Relaxed structures from a DFT study of Te on Si's site at the 90° Shockley partial in Si (Fd-3m)

They can include metastable forms and reference structures, such as a clean host or a free molecule. Learned potentials proposed many of the starting structures, and made any amorphous part.

The defect in the dipole's cell (Si575Te, charge -2, net moment 1.1 μB), relaxed in r2SCAN:
576
Lattice="18.8433 -18.9121 -0.0004 21.0148 18.9121 -0.0003 0 0 15.3992" pbc="T T T"
Si 16.452 -12.991 0.036
Si 23.082 -12.993 0.041
Si 18.666 -12.204 0.032
Si 25.255 -12.159 0.038
Si 11.922 -9.857 0.024
Si 7.48 -6.659 0.042
Si 9.706 -5.788 0.04
Si 30.705 5.784 0.037
Si 32.937 6.655 0.038
Si 26.258 9.059 -0.001
Si 28.497 9.853 0.023
Si 15.162 12.174 0.025
Si 21.757 12.212 0.029
Si 17.338 13.003 0.028
Si 23.973 13 0.039
Si 21.011 -16.153 0.087
Si 16.554 -15.35 0.071
Si 9.7 -3.372 0.061
Si 31.731 -2.864 0.097
Si 5.073 -2.748 0.096
Si 37.943 -0.393 0.147
Si 35.355 2.759 0.083
Si 8.653 2.895 0.124
Si 30.695 3.366 0.058
Si 4.344 3.567 0.092
Si 17.241 15.356 0.076
Si 23.876 15.359 0.077
Si 19.419 16.161 0.077
Si 4.744 -0.392 0.24
Si 2.489 0.402 0.168
Si 35.681 0.401 0.196
Si 31.202 -0.591 0.403
Si 9.104 0.616 0.516
Si 11.367 0.62 1.439
Si 28.978 -0.594 1.512
Si 15.745 -0.401 1.708
Si 26.401 -3.585 1.834
Si 13.146 -3.478 1.827
Si 19.873 -3.546 1.845
Si 28.614 -2.892 1.815
Si 15.44 -2.745 1.828
Si 22.1 -2.735 1.844
Si 22.344 -0.383 1.809
Si 17.999 0.393 1.776
Si 24.573 0.422 1.784
Si 18.292 2.741 1.827
Si 11.783 2.905 1.788
Si 13.998 3.591 1.809
Si 20.523 3.552 1.843
Si 14.058 5.931 1.848
Si 15.283 -9.845 1.924
Si 21.937 -9.845 1.92
Si 28.516 -9.799 1.873
Si 17.513 -9.059 1.916
Si 24.132 -9.036 1.913
Si 30.727 -6.79 1.872
Si 17.542 -6.697 1.88
Si 24.144 -6.693 1.879
Si 32.902 -5.969 1.949
Si 13.078 -5.858 1.879
Si 19.77 -5.903 1.877
Si 26.349 -5.924 1.861
Si 24.948 2.759 1.851
Si 27.245 3.503 1.861
Si 20.638 5.909 1.873
Si 27.327 5.875 1.896
Si 16.264 6.702 1.867
Si 22.868 6.704 1.884
Si 9.689 6.797 1.866
Si 16.282 9.047 1.901
Si 22.904 9.066 1.916
Si 11.901 9.806 1.873
Si 18.479 9.854 1.912
Si 25.134 9.851 1.928
Si 18.441 12.208 1.948
Si 17.695 -16.143 2.002
Si 19.893 -15.35 2.003
Si 13.082 -13.024 1.967
Si 19.784 -12.995 1.963
Si 15.309 -12.215 1.955
Si 21.982 -12.199 1.959
Si 10.809 -9.027 1.951
Si 10.825 -6.624 1.954
Si 6.324 -5.886 1.972
Si 32.837 -3.633 2.001
Si 6.254 -3.514 2.007
Si 34.974 -2.756 2.003
Si 8.473 -2.647 2.02
Si 31.941 2.649 2.002
Si 5.445 2.767 2.026
Si 34.165 3.516 1.994
Si 7.573 3.66 2.036
Si 7.51 5.991 1.968
Si 29.588 6.628 1.953
Si 29.608 9.03 1.952
Si 25.112 12.22 1.958
Si 20.64 13.003 1.957
Si 20.537 15.359 1.995
Si 22.735 16.152 2.006
Si 1.413 -0.4 2.081
Si 34.589 -0.411 2.133
Si 39.017 0.408 2.066
Si 5.819 0.42 2.184
Si 32.285 0.294 2.274
Si 8.096 -0.309 2.375
Si 12.383 -0.306 3.434
Si 27.996 0.317 3.506
Si 25.707 -0.387 3.649
Si 14.672 0.402 3.608
Si 12.026 -2.648 3.744
Si 19.059 -0.402 3.717
Si 21.297 0.416 3.737
Si 15.005 2.746 3.728
Si 10.78 3.753 3.738
Si 18.629 -9.843 3.845
Si 25.219 -9.822 3.842
Si 14.159 -9.052 3.844
Si 20.843 -9.048 3.84
Si 27.416 -9.048 3.8
Si 14.189 -6.673 3.808
Si 20.867 -6.69 3.805
Si 27.411 -6.727 3.787
Si 29.63 -6.049 3.784
Si 16.438 -5.906 3.8
Si 23.08 -5.883 3.8
Si 29.63 -3.744 3.754
Si 16.538 -3.545 3.761
Si 23.176 -3.527 3.768
Si 18.791 -2.752 3.766
Si 25.395 -2.733 3.75
Si 28.377 2.658 3.766
Si 21.604 2.763 3.77
Si 17.227 3.537 3.753
Si 23.859 3.56 3.779
Si 17.331 5.893 3.788
Si 23.97 5.918 3.81
Si 10.783 6.059 3.779
Si 13.003 6.737 3.779
Si 19.545 6.698 3.801
Si 26.221 6.687 3.824
Si 13.001 9.058 3.799
Si 19.576 9.056 3.832
Si 15.197 9.837 3.829
Si 21.791 9.851 3.844
Si 21.015 -16.151 3.933
Si 16.553 -15.35 3.918
Si 16.453 -12.991 3.884
Si 23.085 -12.991 3.89
Si 18.668 -12.203 3.881
Si 25.257 -12.156 3.886
Si 11.923 -9.853 3.874
Si 7.478 -6.655 3.893
Si 9.706 -5.786 3.89
Si 9.7 -3.371 3.912
Si 31.761 -2.881 3.947
Si 5.076 -2.749 3.942
Si 35.355 2.756 3.926
Si 30.715 3.375 3.898
Si 4.347 3.569 3.94
Si 30.712 5.793 3.885
Si 32.941 6.661 3.887
Si 26.257 9.064 3.853
Si 28.494 9.86 3.876
Si 15.163 12.173 3.866
Si 21.759 12.21 3.876
Si 17.338 13.002 3.876
Si 23.974 12.998 3.887
Si 17.239 15.355 3.917
Si 23.879 15.358 3.922
Si 19.418 16.161 3.924
Si 37.943 -0.393 3.992
Si 2.503 0.405 4.002
Si 35.678 0.397 4.033
Si 8.652 2.894 3.974
Si 4.753 -0.392 4.082
Si 31.305 -0.601 4.307
Si 9.101 0.615 4.368
Si 29.064 -0.601 5.342
Si 11.364 0.62 5.29
Si 15.741 -0.4 5.561
Si 22.4 -0.383 5.643
Si 17.991 0.395 5.631
Si 24.66 0.411 5.603
Si 11.782 2.904 5.638
Si 28.517 -9.796 5.722
Si 30.729 -6.782 5.718
Si 17.547 -6.694 5.729
Si 24.152 -6.685 5.728
Si 13.078 -5.856 5.729
Si 19.776 -5.899 5.726
Si 26.359 -5.913 5.708
Si 26.417 -3.573 5.678
Si 13.145 -3.477 5.678
Si 19.883 -3.542 5.693
Si 28.636 -2.887 5.658
Si 15.439 -2.744 5.679
Si 22.115 -2.73 5.691
Si 18.289 2.743 5.679
Si 24.97 2.756 5.693
Si 27.267 3.488 5.701
Si 13.996 3.592 5.661
Si 20.522 3.554 5.696
Si 14.057 5.932 5.7
Si 20.636 5.912 5.725
Si 27.337 5.866 5.741
Si 16.264 6.701 5.717
Si 22.866 6.706 5.738
Si 9.689 6.799 5.715
Si 16.283 9.045 5.748
Si 11.901 9.813 5.721
Si 17.707 -16.139 5.844
Si 19.902 -15.345 5.849
Si 13.09 -13.017 5.815
Si 19.79 -12.99 5.81
Si 15.316 -12.21 5.804
Si 21.987 -12.194 5.808
Si 15.287 -9.84 5.773
Si 21.942 -9.84 5.769
Si 17.517 -9.055 5.765
Si 10.81 -9.024 5.8
Si 24.138 -9.03 5.762
Si 10.824 -6.622 5.804
Si 32.912 -5.982 5.798
Si 6.322 -5.885 5.824
Si 32.857 -3.651 5.849
Si 31.957 2.66 5.848
Si 34.18 3.524 5.84
Si 7.509 5.993 5.818
Si 29.593 6.633 5.799
Si 29.609 9.034 5.801
Si 22.902 9.068 5.768
Si 18.481 9.85 5.76
Si 25.133 9.852 5.781
Si 18.445 12.204 5.791
Si 25.111 12.221 5.81
Si 20.644 13.001 5.804
Si 20.544 15.356 5.837
Si 6.252 -3.512 5.858
Si 34.989 -2.758 5.852
Si 8.471 -2.647 5.871
Si 1.44 -0.398 5.914
Si 39.061 0.416 5.885
Si 5.444 2.768 5.876
Si 7.572 3.661 5.886
Si 22.741 16.151 5.851
Si 34.634 -0.408 5.991
Si 5.813 0.42 6.035
Si 8.091 -0.309 6.227
Si 32.346 0.319 6.157
Si 12.379 -0.307 7.286
Si 28.064 0.313 7.364
Si 25.755 -0.388 7.503
Si 14.667 0.401 7.459
Si 27.418 -9.042 7.65
Si 27.414 -6.72 7.637
Si 29.634 -6.04 7.634
Si 16.441 -5.903 7.649
Si 23.086 -5.878 7.649
Si 29.639 -3.734 7.607
Si 16.542 -3.542 7.609
Si 23.188 -3.522 7.617
Si 18.797 -2.749 7.613
Si 25.411 -2.729 7.599
Si 12.024 -2.649 7.595
Si 19.078 -0.4 7.556
Si 21.326 0.413 7.569
Si 15.004 2.745 7.578
Si 28.399 2.661 7.616
Si 21.612 2.761 7.616
Si 17.224 3.539 7.605
Si 23.871 3.551 7.624
Si 10.779 3.755 7.588
Si 17.329 5.896 7.64
Si 10.783 6.061 7.629
Si 13.001 6.743 7.63
Si 12.998 9.066 7.65
Si 16.464 -12.982 7.732
Si 23.085 -12.989 7.74
Si 18.677 -12.196 7.73
Si 25.258 -12.154 7.736
Si 11.927 -9.847 7.723
Si 18.635 -9.838 7.695
Si 25.221 -9.819 7.692
Si 14.163 -9.047 7.694
Si 20.848 -9.043 7.689
Si 7.478 -6.657 7.744
Si 14.191 -6.669 7.657
Si 20.873 -6.686 7.654
Si 9.705 -5.788 7.741
Si 30.73 3.394 7.738
Si 30.719 5.805 7.732
Si 23.975 5.912 7.657
Si 19.543 6.701 7.652
Si 26.228 6.677 7.672
Si 32.95 6.669 7.735
Si 19.575 9.058 7.684
Si 26.259 9.057 7.702
Si 15.201 9.829 7.679
Si 21.789 9.854 7.696
Si 28.496 9.857 7.727
Si 15.173 12.162 7.712
Si 21.757 12.213 7.728
Si 17.349 12.992 7.722
Si 23.973 13.001 7.739
Si 21.013 -16.15 7.784
Si 16.573 -15.34 7.763
Si 9.698 -3.372 7.762
Si 31.776 -2.881 7.779
Si 5.073 -2.747 7.794
Si 38.025 -0.389 7.811
Si 35.803 0.424 7.825
Si 35.381 2.769 7.767
Si 8.651 2.896 7.824
Si 4.346 3.57 7.79
Si 17.262 15.342 7.754
Si 23.877 15.361 7.774
Si 19.437 16.159 7.767
Si 4.746 -0.391 7.936
Si 2.493 0.404 7.858
Si 31.332 -0.602 8.134
Si 9.098 0.616 8.219
Si 11.361 0.62 9.142
Si 29.08 -0.574 9.264
Si 15.745 -0.401 9.405
Si 26.423 -3.567 9.533
Si 13.145 -3.478 9.527
Si 19.887 -3.539 9.54
Si 28.643 -2.868 9.509
Si 15.44 -2.745 9.527
Si 22.119 -2.729 9.537
Si 22.409 -0.381 9.486
Si 18 0.394 9.47
Si 24.673 0.403 9.454
Si 18.292 2.742 9.525
Si 24.974 2.747 9.544
Si 11.781 2.904 9.488
Si 13.996 3.592 9.51
Si 20.524 3.553 9.541
Si 14.057 5.932 9.549
Si 15.293 -9.832 9.622
Si 21.943 -9.839 9.619
Si 28.517 -9.793 9.572
Si 17.522 -9.05 9.615
Si 24.138 -9.028 9.612
Si 30.724 -6.766 9.576
Si 17.55 -6.69 9.578
Si 24.154 -6.683 9.578
Si 32.921 -5.995 9.645
Si 13.078 -5.857 9.578
Si 19.779 -5.896 9.574
Si 26.361 -5.909 9.559
Si 27.276 3.474 9.553
Si 20.637 5.91 9.573
Si 27.341 5.855 9.592
Si 16.263 6.702 9.569
Si 22.868 6.704 9.584
Si 9.689 6.801 9.565
Si 16.283 9.047 9.604
Si 22.903 9.066 9.616
Si 11.9 9.823 9.575
Si 18.481 9.852 9.613
Si 25.134 9.851 9.629
Si 18.445 12.205 9.648
Si 17.704 -16.139 9.699
Si 19.9 -15.346 9.702
Si 13.105 -12.998 9.663
Si 19.789 -12.99 9.662
Si 15.329 -12.199 9.653
Si 21.986 -12.194 9.659
Si 10.811 -9.027 9.651
Si 10.825 -6.624 9.654
Si 6.322 -5.885 9.674
Si 32.889 -3.663 9.663
Si 6.25 -3.512 9.709
Si 35.024 -2.774 9.689
Si 8.47 -2.647 9.722
Si 32.655 0.403 9.715
Si 32.001 2.694 9.669
Si 5.443 2.769 9.727
Si 34.212 3.55 9.685
Si 7.572 3.662 9.736
Si 7.51 5.994 9.668
Si 29.595 6.624 9.651
Si 29.61 9.029 9.653
Si 25.11 12.221 9.659
Si 20.643 13.004 9.658
Si 20.542 15.359 9.693
Si 22.739 16.154 9.706
Si 1.429 -0.397 9.779
Si 34.826 -0.413 9.765
Si 39.045 0.415 9.76
Si 5.809 0.42 9.887
Si 8.088 -0.309 10.078
Si 12.382 -0.307 11.133
Si 28.024 0.288 11.297
Si 14.672 0.401 11.306
Si 12.026 -2.649 11.444
Si 19.073 -0.403 11.4
Si 25.734 -0.395 11.374
Si 21.318 0.413 11.407
Si 15.005 2.745 11.427
Si 10.779 3.755 11.438
Si 18.632 -9.84 11.545
Si 25.219 -9.82 11.542
Si 14.162 -9.052 11.544
Si 20.845 -9.046 11.539
Si 27.417 -9.043 11.5
Si 14.19 -6.672 11.507
Si 20.87 -6.688 11.504
Si 27.405 -6.722 11.491
Si 29.623 -6.029 11.496
Si 16.44 -5.905 11.498
Si 23.082 -5.882 11.499
Si 29.59 -3.713 11.483
Si 16.541 -3.544 11.458
Si 23.183 -3.526 11.466
Si 18.796 -2.751 11.46
Si 25.405 -2.738 11.457
Si 28.385 2.638 11.479
Si 21.611 2.761 11.461
Si 17.227 3.537 11.452
Si 23.868 3.552 11.469
Si 17.331 5.894 11.489
Si 23.975 5.912 11.504
Si 10.783 6.061 11.478
Si 13.002 6.741 11.477
Si 19.545 6.699 11.501
Si 26.227 6.678 11.516
Si 13 9.063 11.497
Si 19.576 9.057 11.535
Si 26.259 9.057 11.549
Si 15.198 9.836 11.534
Si 21.79 9.853 11.545
Si 21.012 -16.15 11.637
Si 16.565 -15.345 11.619
Si 16.459 -12.986 11.585
Si 23.084 -12.99 11.59
Si 18.673 -12.199 11.582
Si 25.257 -12.154 11.587
Si 11.925 -9.854 11.574
Si 7.478 -6.657 11.594
Si 9.705 -5.787 11.591
Si 9.699 -3.371 11.612
Si 31.791 -3.045 11.62
Si 5.072 -2.747 11.646
Si 35.367 2.77 11.626
Si 30.726 3.347 11.585
Si 4.345 3.569 11.642
Si 30.723 5.776 11.577
Si 32.948 6.66 11.585
Si 28.495 9.856 11.576
Si 15.168 12.173 11.576
Si 21.757 12.212 11.579
Si 17.345 12.997 11.579
Si 23.973 13.001 11.589
Si 17.255 15.349 11.623
Si 23.876 15.36 11.626
Si 19.43 16.164 11.626
Si 37.983 -0.386 11.694
Si 2.49 0.404 11.717
Si 35.739 0.419 11.734
Si 8.651 2.895 11.674
Te 31.327 -0.502 11.783
Si 4.744 -0.391 11.79
Si 9.1 0.616 12.068
Si 11.364 0.62 12.99
Si 28.878 -0.568 13.309
Si 15.747 -0.401 13.254
Si 22.376 -0.382 13.334
Si 18 0.393 13.319
Si 24.622 0.41 13.297
Si 11.782 2.904 13.337
Si 28.516 -9.795 13.422
Si 30.722 -6.779 13.423
Si 17.545 -6.695 13.428
Si 24.136 -6.7 13.43
Si 13.079 -5.858 13.428
Si 19.774 -5.901 13.424
Si 26.337 -5.933 13.415
Si 26.392 -3.601 13.392
Si 13.146 -3.478 13.376
Si 19.88 -3.544 13.39
Si 28.587 -2.872 13.406
Si 15.441 -2.745 13.376
Si 22.11 -2.732 13.386
Si 18.292 2.74 13.375
Si 24.96 2.751 13.393
Si 27.259 3.485 13.399
Si 13.997 3.591 13.359
Si 20.525 3.551 13.389
Si 14.058 5.931 13.397
Si 20.638 5.909 13.422
Si 27.334 5.861 13.438
Si 16.264 6.701 13.418
Si 22.868 6.704 13.433
Si 9.688 6.8 13.415
Si 11.9 9.814 13.42
Si 13.089 -13.016 13.517
Si 19.784 -12.995 13.513
Si 15.315 -12.211 13.505
Si 21.981 -12.2 13.509
Si 15.286 -9.842 13.473
Si 21.934 -9.848 13.47
Si 17.516 -9.057 13.465
Si 10.81 -9.029 13.5
Si 24.128 -9.041 13.463
Si 10.825 -6.625 13.504
Si 32.905 -5.975 13.503
Si 6.322 -5.885 13.523
Si 34.182 3.525 13.545
Si 7.509 5.993 13.517
Si 29.595 6.615 13.495
Si 16.283 9.047 13.454
Si 29.611 9.023 13.497
Si 22.903 9.066 13.466
Si 18.48 9.852 13.463
Si 25.134 9.85 13.477
Si 18.443 12.207 13.501
Si 25.111 12.22 13.509
Si 20.641 13.003 13.508
Si 20.539 15.359 13.547
Si 17.698 -16.141 13.554
Si 19.895 -15.349 13.554
Si 32.863 -3.635 13.59
Si 6.251 -3.513 13.558
Si 34.997 -2.756 13.551
Si 8.471 -2.647 13.572
Si 1.42 -0.399 13.636
Si 39.03 0.412 13.625
Si 31.95 2.683 13.559
Si 5.443 2.768 13.577
Si 7.572 3.661 13.586
Si 22.736 16.152 13.558
Si 34.65 -0.405 13.661
Si 5.811 0.42 13.738
Si 8.091 -0.309 13.928
Si 32.389 0.363 13.941
Si 12.385 -0.307 14.983
Si 25.596 -0.39 15.25
Si 27.822 0.347 15.161
Si 14.675 0.4 15.156
Si 27.403 -6.734 15.339
Si 29.623 -6.06 15.343
Si 16.438 -5.906 15.348
Si 29.613 -3.76 15.315
Si 16.54 -3.545 15.308
Si 23.163 -3.534 15.32
Si 18.794 -2.752 15.311
Si 25.377 -2.744 15.307
Si 12.027 -2.649 15.293
Si 19.068 -0.402 15.255
Si 21.309 0.413 15.267
Si 15.007 2.744 15.276
Si 28.346 2.664 15.335
Si 21.607 2.76 15.314
Si 17.228 3.536 15.302
Si 23.862 3.554 15.321
Si 10.78 3.755 15.287
Si 17.331 5.893 15.339
Si 10.783 6.061 15.327
Si 13.003 6.739 15.326
Si 12.999 9.061 15.346
Si 18.627 -9.846 15.396
Si 25.215 -9.826 15.392
Si 14.158 -9.054 15.394
Si 20.84 -9.051 15.39
Si 27.413 -9.053 15.351
Si 14.188 -6.674 15.357
Si 20.862 -6.694 15.355
Si 23.072 -5.889 15.351
Si 23.973 5.914 15.355
Si 19.545 6.699 15.351
Si 26.224 6.682 15.366
Si 19.576 9.057 15.384
Si 15.196 9.838 15.38
Si 21.79 9.852 15.394
